Calculated properties

Crystal & System & Theory & Remark & Result \\
\hline
gaseous Cr(CO)4(NMe3) & name: tetracarbonyl(trimethylamine)chromium & B2GP-PLYP-D3(BJ)//ωB97X-D3(BJ) & not checked against measurements; the double hybrid and the other functionals disagree; a ground state's spin is unsure; spin-contaminated; this method's vertical and adiabatic electronic energies are in an impossible order, so at least one is poor & adiabatic ionization energy 8.31 eV \\
O vacancy near the amorphous Y2O3/amorphous SiO2 interface & z = 2.7 Å into a-Y2O3 (z = 0 at interface 1), bonding neighbors: 4 Y & TASK & one site in one model; a metastable level in HSE06; a nearby site is lower; a lower state of another sort isn't counted; the same calculation in HSE06 missed its lab check & transition level above valence band of amorphous Y2O3 (+1/0) 3.30 eV \\